Calculated properties

Calculations on the gas-phase reaction In(SH)3 → In(SH)2 + SH with r2SCAN-D4//PBE0-D3(BJ) (remark: not checked against measurements) yield a reaction enthalpy for bond cleavage at 298 K of 289.0 kJ mol⁻¹.
With PBE0-D3(BJ), we obtain for the gas-phase reaction InMe3 → InMe2 + Me (remark: not checked against measurements) a reaction enthalpy for bond cleavage at 298 K of 256.8 kJ mol⁻¹ and a reaction entropy change at 298 K, 1 bar of 155 J/(mol K).
With CCSD(T)//PBE0-D3(BJ), we obtain for the gas-phase reaction ZrCp2I2 → ZrCp2I + I (remark: not checked against measurements) a reaction enthalpy for bond cleavage at 298 K of 290.0 kJ mol⁻¹.
Calculations on the gas-phase reaction SO2Cl2 → SOCl2 + O with r2SCAN-D4//PBE0-D3(BJ) (remark: not checked against measurements) yield a reaction enthalpy for bond cleavage at 298 K of 400.8 kJ mol⁻¹.
Calculations on the gas-phase reaction Si(NHtBu)(NMe2)3 → Si(NMe2)3 + NHtBu with PBE0-D3(BJ) (remark: not checked against measurements) yield a reaction enthalpy for bond cleavage at 298 K of 416.0 kJ mol⁻¹ and a reaction entropy change at 298 K, 1 bar of 227 J/(mol K).
With ωB97M(2)//PBE0-D3(BJ), we obtain for the gas-phase reaction WMe5 → WMe4 + Me a reaction enthalpy for bond cleavage at 298 K of 183.8 kJ mol⁻¹.
Calculations on the gas-phase reaction AlH3(C2H4) → AlH3 + C2H4 with ωB97M(2)//PBE0-D3(BJ) (remark: this method missed its lab check) yield a reaction enthalpy for bond cleavage at 298 K of 42.0 kJ mol⁻¹.
Calculations on the gas-phase reaction LaCp3(NH3) → LaCp3 + NH3 with ωB97M-V//PBE0-D3(BJ) (remark: not checked against measurements) yield a reaction enthalpy for bond cleavage at 298 K of 78.1 kJ mol⁻¹, a ΔrG (298 K, 1 bar) of 39 kJ mol⁻¹, a ΔrG (500 K, 1 bar) of 12 kJ mol⁻¹ and a ΔrG (700 K, 1 bar) of -14 kJ mol⁻¹.
With CCSD(T)//PBE0-D3(BJ), we obtain for the gas-phase reaction AlMe2(NHiPr) → AlMe2 + NHiPr (remark: not checked against measurements) a reaction enthalpy for bond cleavage at 298 K of 433.5 kJ mol⁻¹.
Calculations on the gas-phase reaction YCl3(thf) → YCl3 + THF (thf: tetrahydrofuran) with r2SCAN-D4//PBE0-D3(BJ) (remark: not checked against measurements) yield a reaction enthalpy for bond cleavage at 298 K of 147.5 kJ mol⁻¹.
Calculations on the gas-phase reaction GaMe(OMe)2 → GaMe(OMe) + OMe with r2SCAN-D4//PBE0-D3(BJ) (remark: not checked against measurements) yield a reaction enthalpy for bond cleavage at 298 K of 349.7 kJ mol⁻¹.
Calculations on the gas-phase reaction Mo(O)Me4 → Mo(O)Me3 + Me with r2SCAN-D4//PBE0-D3(BJ) yield a reaction enthalpy for bond cleavage at 298 K of 130.3 kJ mol⁻¹.
With r2SCAN-D4//PBE0-D3(BJ), we obtain for the gas-phase reaction BH2Me → BHMe + H (remark: not checked against measurements) a reaction enthalpy for bond cleavage at 298 K of 415.0 kJ mol⁻¹.
Calculations on the gas-phase reaction AsMe2(NEt2) → AsMe2 + NEt2 with ωB97M-V//PBE0-D3(BJ) (remark: not checked against measurements) yield a reaction enthalpy for bond cleavage at 298 K of 230.1 kJ mol⁻¹, a ΔrG (298 K, 1 bar) of 173 kJ mol⁻¹, a ΔrG (500 K, 1 bar) of 133 kJ mol⁻¹ and a ΔrG (700 K, 1 bar) of 95 kJ mol⁻¹.
Calculations on the gas-phase reaction ZrBr(NMe2)3 → ZrBr(NMe2)2 + NMe2 with ωB97M(2)//PBE0-D3(BJ) (remark: not checked against measurements) yield a reaction enthalpy for bond cleavage at 298 K of 384.9 kJ mol⁻¹.
With r2SCAN-D4//PBE0-D3(BJ), we obtain for the gas-phase reaction La(SiH3)Cl2 → LaCl2 + SiH3 (remark: not checked against measurements) a reaction enthalpy for bond cleavage at 298 K of 217.2 kJ mol⁻¹.